Simulation summary

Ti3ZrBi2P2 [P-3m1], P3m1 order with 4% unlike pairs; r2SCAN+SOC (remark: doubtful: it includes the strain energy of another functional's geometry); energy relative to the P3m1 order with 27% unlike pairs: 2.409 meV/atom